## Co₅Ru₂ (R-3m)
r2SCAN+rVV10 results
electronic DOS in a window of about ±0.2 eV centered on the Fermi energy: 0.932 states/eV per atom
DOS spin polarization near EF: -42.11 %
maximum local spin moment: 1.980 Bohr magnetons

## ordered AlP₀.₇₅As₀.₂₅ (I-42m), substitutional titanium on the aluminum site, on 1 of 16 sublattice sites
PBEsol results
M_tot per cell: 1 Bohr magnetons
maximum local spin moment: 0.627 Bohr magnetons

## Fe3Co (P4/nmm), neutral Fe vacancy (site 2 of 3), 32-atom cell
r2SCAN+rVV10 results
electronic DOS in a window of about ±0.4 eV centered on the Fermi energy: 0.483 states/eV per atom
DOS spin polarization near EF: -47.05 %
M_tot per cell: 76.81 Bohr magnetons
maximum local spin moment: 3.006 Bohr magnetons

## HgCd₇S₄Se₄ (P1), neutral cadmium-site vacancy (site 3 of 7), supercell size: 32 atoms
PBEsol results
calculated largest energy gap near the Fermi level: 0.671 eV
calculated HOMO-LUMO gap: 0.000 eV

## CsHSe (R3m), substitutional antimony on the selenium site, on 1 of 16 sublattice sites
HSE06 results
calculated largest energy gap near the Fermi level: 1.460 eV
calculated HOMO-LUMO gap: 1.089 eV
M_tot per cell: 1 Bohr magnetons

## Ba4Pd4Li3AgZn4 (R3m)
PET-OMat-S (machine-learned potential) results
GH: 12.94 GPa
isotropic Young's modulus in the Voigt–Reuss–Hill (VRH) scheme: 34.63 GPa
elastic stiffness constant C11: 67.21 GPa
elastic stiffness constant C12: 36.13 GPa
elastic stiffness constant C13: 18.91 GPa
elastic stiffness constant C33: 47.96 GPa

## ordered Mg₀.₇₅Zn₀.₂₅O (Imm2)
r2SCAN+D3(BJ) results
formation enthalpy: -2.62 eV atom⁻¹

## Pt₃Se₄Te₂ (R3), substitutional bromine on the tellurium site (site 2 of 2), on 1 of 8 sublattice sites
r2SCAN results
electronic DOS in a window of about ±0.4 eV centered on the Fermi energy: 0.319 states/eV per atom

## FeCo3Ga2 (P4/mmm), (101) surface, 5.4 Å film
vdW-DF-cx results
electronic DOS in a window of about ±0.2 eV centered on the Fermi energy: 0.850 states/eV per atom
DOS spin polarization near EF: -32.15 %
maximum local spin moment: 2.777 Bohr magnetons

## ZnNi₂Mn (Fm-3m)
HSE06 results
magnetic moment: 1.30 μB per atom

## Rh₂Ta (P6₃/mmc), neutral rhodium-site vacancy (14-fold site), 36-atom cell, Rh-rich growth conditions
MACE-MPA-0 (machine-learned potential) results
E_f: 2.68 eV

## table salt, neutral chlorine-site vacancy, supercell size: 32 atoms
LDA results
M_tot per cell: 0.996 Bohr magnetons
maximum local spin moment: 0.167 Bohr magnetons

## Sr8Sb5Te (I-4), Ge substituting for Sb (site 1 of 2), 1 in 10
PBEsol results
electronic DOS in a window of about ±0.4 eV centered on the Fermi energy: 0.507 states/eV per atom

## FeTeSe (P2/m), neutral Se vacancy, 24-atom cell
EV93 results
remark: doubtful: the moment doesn't fit the electron count, so bands are partly filled on this k-mesh
M_tot per cell: 5.681 Bohr magnetons
maximum local spin moment: 2.162 Bohr magnetons

## PdPt₄Fe, (101)-oriented film, thickness ≈ 11 Å
PBEsol results
length of lattice vector a: 2.723 Å
unit-cell edge length b: 11.96 Å
average nearest-neighbor distance ⟨dNN⟩: 2.617 Å
vertical distance between the top and bottom atoms: 9.477 Å

## aluminium nitride (F-43m), substitutional ruthenium on the aluminum site, 6.25% Ru substitution
PBEsol0 results
remark: doubtful
calculated largest energy gap near the Fermi level: 1.721 eV
expt.: undoped AlN (zincblende, F-43m): band gap = 5.34 eV

## ZrZn₂F₈ (C2/m), (001) slab, film 8.5 angstroms in thickness
r2SCAN results
γ_surf: 0.18 J m⁻²

## MoVTaC₂ (R3m), (11-20) slab, film 6.0 angstroms in thickness
r2SCAN results
electron work function: 3.88 eV

## InMg₇ (C2/m), neutral magnesium-site vacancy (next to 2 In and 10 Mg), supercell size: 32 atoms
r2SCAN results
mean radial displacement of the defect's first coordination shell (positive outward): -0.028 Å
maximum displacement of a host atom from its unrelaxed position: 0.098 Å

## ordered Ga₀.₆Al₀.₄P (Imm2), (100) slab, film 7.7 angstroms in thickness
TPSS results
calculated bandgap: 1.43 eV

## SnHf₂Ca₃N₆ (C2/m)
HSE06 results
remark: doubtful: it includes the strain energy of another functional's geometry
formation energy referenced to the R-3m phases of CaHfN₂ and CaSnN₂: 41.73 meV atom⁻¹

## NiCo₂Rh (P4mm), neutral rhodium-site vacancy, 32-atom supercell, elemental reference states
r2SCAN results
E_f: 1.25 eV

## americium monophosphide (Fm-3m)
PBEsol+D4 results
magnetic moment: 3.00 μB per atom

## In₂AsBi (P-4m2), neutral antisite indium on the arsenic sublattice, 32-atom supercell, elemental reference states
PET-OMAD-S (machine-learned potential) results
E_f: 1.28 eV